DFT results

[r2SCAN] In-Ga-Zn oxide (amorphous, 4:1:1 metal atomic ratio), O atom (bonded to 3 In at 2.05 to 2.14 Å), quenched sample no. 4, free of defects (remark: such values missed their lab check; a learned potential made the glass): ¹⁷O quadrupole coupling constant (C_Q) = 2.15 MHz, asymmetry parameter of the nuclear quadrupole interaction = 0.68
[LAK on r2SCAN geometries] low-density amorphous structure of InGaZnO4 at 4.75 grams per cubic centimetre, O atom (bonded to 3 In; 3.77 Å from the defect) at interstitial H (charge -1; as a hydroxyl; nearest metals Zn at 2.6 Å, In at 2.8 Å, In at 2.8 Å, Zn at 2.9 Å and Zn at 3.1 Å) (remark: such values missed their lab check; a learned potential made the glass; it may ionize in a larger cell; metals trap two of the electrons, and in HSE06 such forms are almost never as stable as charge +1): ¹⁷O quadrupole coupling constant (C_Q) = 5.50 MHz
[LAK on r2SCAN geometries] amorphous In-Ga-Zn oxide (In:Ga:Zn = 1:3:6), O atom (bonded to 2 In and 2 Zn; 3.18 Å from the defect) at interstitial H (charge -1; as a hydroxyl; nearest metals Zn at 2.4 Å, Zn at 2.4 Å, Zn at 2.6 Å, Zn at 2.7 Å and In at 2.7 Å) (remark: such values missed their lab check; a learned potential made the glass; it may ionize in a larger cell; metals trap two of the electrons, and in HSE06 such forms are almost never as stable as charge +1): ¹⁷O quadrupole coupling constant (C_Q) = 1.16 MHz
[LAK on r2SCAN geometries] In-Ga-Zn oxide (amorphous, 10:1:1 metal atomic ratio), O atom (bonded to 3 In and 1 Ga; 3.67 Å from the defect) at interstitial H (charge -1; as a hydroxyl; nearest metals Ga at 2.4 Å, In at 2.4 Å, Zn at 2.6 Å, In at 2.8 Å and In at 3.1 Å) (remark: such values missed their lab check; a learned potential made the glass; metals trap two of the electrons, and in HSE06 such forms are almost never as stable as charge +1; includes a lasting rearrangement of the glass): ¹⁷O quadrupole coupling constant (C_Q) = -1.80 MHz
[r2SCAN] a-GaZnO (Ga:Zn = 1:2), O atom (bonded to 2 Ga and 1 Zn; 3.29 Å from the defect) at interstitial H (charge -1; as a hydroxyl; nearest metals Ga at 2.3 Å, Zn at 2.3 Å, Zn at 2.4 Å, Zn at 2.6 Å and Zn at 2.7 Å) (remark: such values missed their lab check; a learned potential made the glass; metals trap two of the electrons, and in HSE06 such forms are almost never as stable as charge +1; includes a lasting rearrangement of the glass): ¹⁷O quadrupole coupling constant (C_Q) = 5.06 MHz, asymmetry parameter of the nuclear quadrupole interaction = 0.33
[r2SCAN] amorphous In-Ga oxide (In:Ga = 3:1), O atom (bonded to 1 In and 2 Ga; 3.38 Å from the defect) at interstitial H (charge +1; as a hydroxyl; nearest metals In at 2.6 Å, In at 2.7 Å, In at 2.8 Å, Ga at 2.9 Å and In at 3.5 Å) (remark: such values missed their lab check; a learned potential made the glass): ¹⁷O quadrupole coupling constant (C_Q) = 5.16 MHz, asymmetry parameter of the nuclear quadrupole interaction = 0.73
[LAK on r2SCAN geometries] a-InZnO (In:Zn = 1:3), O atom (bonded to 1 In and 3 Zn; to 4 Zn without the defect; 2.29 Å from the defect) at an O vacancy (charge 0; the missing O was bonded to 1 In and 3 Zn; nearest metals Zn at 1.8 Å, Zn at 1.8 Å, Zn at 1.8 Å, In at 2.2 Å and Zn at 3.1 Å) (remark: such values missed their lab check; a learned potential made the glass; includes a lasting rearrangement of the glass): ¹⁷O quadrupole coupling constant (C_Q) = 1.72 MHz
[HSE06 on r2SCAN geometries] In-Ga-Zn oxide (amorphous, 1:3:2 metal atomic ratio), O atom (bonded to 1 In and 2 Ga; to 2 In and 2 Ga without the defect; 3.23 Å from the defect) at an O vacancy (charge 0; the missing O was bonded to 2 In, 1 Ga and 1 Zn; nearest metals In at 1.8 Å, In at 1.9 Å, Ga at 2.2 Å, Zn at 2.5 Å and Ga at 3.6 Å) (remark: such values missed their lab check; a learned potential made the glass): ¹⁷O quadrupole coupling constant (C_Q) = 5.50 MHz
[HSE06 on r2SCAN geometries] amorphous In-Zn oxide (In:Zn = 1:1), O atom (bonded to 3 In and 1 Zn; 2.63 Å from the defect) at an O vacancy holding one H (charge +1; as H on metal; the missing O was bonded to 4 In; nearest metals In at 2.1 Å, In at 2.2 Å, In at 2.2 Å, In at 2.4 Å and Zn at 3.5 Å) (remark: such values missed their lab check; a learned potential made the glass; the sign means little, as η is near 1): ¹⁷O quadrupole coupling constant (C_Q) = 2.83 MHz
[r2SCAN with semicore states] amorphous In-Ga-Zn oxide (In:Ga:Zn = 2:1:3), O atom (bonded to 1 In and 3 Zn at 1.92 to 2.11 Å), defect-free, quenched sample 2 (remark: such values missed their lab check; a learned potential made the glass): ¹⁷O quadrupole coupling constant (C_Q) = 2.20 MHz
[r2SCAN] a-InGaO (In:Ga = 1:2), O atom (bonded to 2 In and 1 Ga; 2.92 Å from the defect) at interstitial H (charge +1; as a hydroxyl; nearest metals Ga at 2.3 Å, In at 2.5 Å, Ga at 2.7 Å, Ga at 2.8 Å and In at 3.1 Å) (remark: such values missed their lab check; a learned potential made the glass): ¹⁷O quadrupole coupling constant (C_Q) = 5.12 MHz, asymmetry parameter of the nuclear quadrupole interaction = 0.23
[HSE06 on r2SCAN geometries] In-Ga-Zn oxide (amorphous, 5:1:3 metal atomic ratio), O atom (bonded to 3 In; 1.78 Å from the defect) at interstitial H (charge -1; as a hydroxyl; nearest metals Zn at 2.3 Å, Zn at 2.6 Å, Zn at 2.6 Å, In at 2.7 Å and Ga at 3.0 Å) (remark: such values missed their lab check; a learned potential made the glass; it may ionize in a larger cell; metals trap two of the electrons, and in HSE06 such forms are almost never as stable as charge +1; the sign means little, as η is near 1): ¹⁷O quadrupole coupling constant (C_Q) = 4.03 MHz
[r2SCAN] In-Ga-Zn oxide (amorphous, 3:1:2 metal atomic ratio), O atom (bonded to 2 In, 1 Ga and 1 Zn; 3.80 Å from the defect) at interstitial H (charge -1; as a hydroxyl; nearest metals In at 2.6 Å, In at 2.6 Å, Ga at 2.7 Å, Zn at 2.8 Å and In at 3.1 Å) (remark: such values missed their lab check; a learned potential made the glass; it may ionize in a larger cell; metals trap two of the electrons, and in HSE06 such forms are almost never as stable as charge +1): ¹⁷O quadrupole coupling constant (C_Q) = 3.85 MHz, asymmetry parameter of the nuclear quadrupole interaction = 0.80
[r2SCAN] In-Ga-Zn oxide (amorphous, 1:1:2 metal atomic ratio), O atom (bonded to 1 In, 1 Ga and 1 Zn at 1.84 to 2.09 Å), quenched sample no. 1, free of defects (remark: such values missed their lab check; a learned potential made the glass): ¹⁷O quadrupole coupling constant (C_Q) = 5.93 MHz, asymmetry parameter of the nuclear quadrupole interaction = 0.09
[HSE06 on r2SCAN geometries] a-GaZnO (Ga:Zn = 2:1), O atom (bonded to 1 Ga and 2 Zn; 1.59 Å from the defect) at interstitial H (charge +1; as a hydroxyl; nearest metals Zn at 2.3 Å, Ga at 2.4 Å, Zn at 2.6 Å, Zn at 2.8 Å and Ga at 3.1 Å) (remark: such values missed their lab check; a learned potential made the glass): ¹⁷O quadrupole coupling constant (C_Q) = 3.63 MHz
[HSE06 on r2SCAN geometries] a-InZnO (In:Zn = 5:1), O atom (bonded to 3 In and 1 Zn; 3.46 Å from the defect) at an O vacancy holding two H (charge +2; as one H on metal and a hydroxyl; the missing O was bonded to 4 In and 1 Zn; nearest metals Zn at 2.0 Å, In at 2.3 Å, In at 2.6 Å, In at 2.7 Å and In at 2.8 Å) (remark: such values missed their lab check; a learned potential made the glass): ¹⁷O quadrupole coupling constant (C_Q) = -3.41 MHz
[HSE06 on r2SCAN geometries] a-InZnO (In:Zn = 1:5), O atom (bonded to 1 In and 3 Zn; 3.40 Å from the defect) at an O vacancy (charge +2; the missing O was bonded to 2 In and 2 Zn; nearest metals In at 1.8 Å, Zn at 2.2 Å, Zn at 2.5 Å, In at 2.9 Å and Zn at 3.2 Å) (remark: such values missed their lab check; a learned potential made the glass): ¹⁷O quadrupole coupling constant (C_Q) = -0.97 MHz
[r2SCAN] In-Ga-Zn oxide (amorphous, 4:2:3 metal atomic ratio), O atom (bonded to 1 In, 1 Ga and 1 Zn at 1.84 to 2.13 Å), quenched sample no. 3, free of defects (remark: such values missed their lab check; a learned potential made the glass): ¹⁷O quadrupole coupling constant (C_Q) = 4.41 MHz, asymmetry parameter of the nuclear quadrupole interaction = 0.41
[HSE06 on r2SCAN geometries] In-Ga-Zn oxide (amorphous, 2:2:1 metal atomic ratio), O atom (bonded to 1 In and 2 Ga at 1.85 to 2.18 Å), quenched sample no. 3, free of defects (remark: such values missed their lab check; a learned potential made the glass): ¹⁷O quadrupole coupling constant (C_Q) = 4.36 MHz
[LAK on r2SCAN geometries] In-Ga-Zn oxide (amorphous, 5:1:6 metal atomic ratio), O atom (bonded to 1 In and 3 Zn; 2.97 Å from the defect) at an O vacancy (charge 0; the missing O was bonded to 1 In, 1 Ga and 2 Zn; nearest metals Ga at 1.5 Å, In at 2.0 Å, Zn at 2.1 Å, Zn at 2.8 Å and Zn at 2.9 Å) (remark: such values missed their lab check; a learned potential made the glass): ¹⁷O quadrupole coupling constant (C_Q) = 3.32 MHz
[HSE06 on r2SCAN geometries] In-Ga-Zn oxide (amorphous, 1:4:1 metal atomic ratio), O atom (bonded to 1 In and 2 Ga; 3.60 Å from the defect) at interstitial H (charge +1; as a hydroxyl; nearest metals Ga at 2.4 Å, Ga at 2.5 Å, Ga at 2.6 Å, Ga at 2.6 Å and In at 2.7 Å) (remark: such values missed their lab check; a learned potential made the glass): ¹⁷O quadrupole coupling constant (C_Q) = 4.08 MHz
[LAK on r2SCAN geometries] In-Ga-Zn oxide (amorphous, 3:2:1 metal atomic ratio), O atom (neighbours Ga at 1.84 Å (which has 4 O), Zn at 2.14 Å (6 O), In at 2.27 Å (5 O), In at 2.31 Å (6 O); 3.29 Å from the defect) at an O vacancy (charge +2; the missing O was bonded to 2 In, 1 Ga and 1 Zn; nearest metals Zn at 2.5 Å, In at 2.8 Å, Ga at 2.8 Å, In at 3.3 Å and In at 3.5 Å) (remark: such values missed their lab check; a learned potential made the glass; includes a lasting rearrangement of the glass): ¹⁷O quadrupole coupling constant (C_Q) = 3.71 MHz, asymmetry parameter of the nuclear quadrupole interaction = 0.78
[LAK on r2SCAN geometries] amorphous Ga-Zn oxide (Ga:Zn = 1:1), O atom (bonded to 3 Ga at 1.80 to 1.88 Å), defect-free, quenched sample 2 (remark: such values missed their lab check; a learned potential made the glass): ¹⁷O quadrupole coupling constant (C_Q) = 4.32 MHz
[LAK on r2SCAN geometries] amorphous In-Ga-Zn oxide (In:Ga:Zn = 1:1:4), O atom (bonded to 4 Zn at 1.91 to 2.18 Å), defect-free, quenched sample 4 (remark: such values missed their lab check; a learned potential made the glass; the sign means little, as η is near 1): ¹⁷O quadrupole coupling constant (C_Q) = -1.12 MHz